Calculated properties

Crystal, Symmetry, System, Theory, Calculated band gap [eV], experiment
Au2CaSnS3Te, Cm, -, DFT-PBEsol, 0.60, -
Li2YScSeS3, Pm, -, M06-HF, 7.32, -
MnP-type PdSi, -, -2.4% uniaxial strain along [001], DFT-r2SCAN, 0.00, "unstrained PdSi (B31, Pnma): band gap = 0 eV (a metal, no gap)"
Pb4CdSTe4, R-3m, at 2 GPa, CAM-B3LYP, 2.93, -
magnesium hafnium nitride (MgHfN2), I41/amd, -, HSE12s, 1.86, -
lutetium oxide (Lu2O3), C2/m, -, DD-RSH-CAM+SOC, 6.89, "Lu2O3 (cubic, Ia-3): band gap = 5.8 eV"
CuAgB2S4, I-4, "+2.4% biaxial strain in the (100) plane, other dimensions held", r²SCANh, 2.91, -
hexagonal WC, P-6m2, +2.4% uniaxial strain along [0001], DFT-HSE06, 0.00, "unstrained WC (P-6m2): band gap = 0 eV (a metal, no gap)"
Pb3S2Se, C2/c, -1.6% biaxial strain in the (001) plane, DFT-HSE06, 0.57, -
wurtzite GaAs, -, "+3% biaxial strain in the (11-20) plane, other dimensions held", TPSSh, 0.55, "unstrained GaAs (sphalerite, F-43m): band gap = 1.42 eV (298 K)"
HfTiGe2O8, I-4, at 4 GPa, TPSSh, 3.77, -
Ga2STe2, Cm, -, DD-RSH-CAM, 2.61, -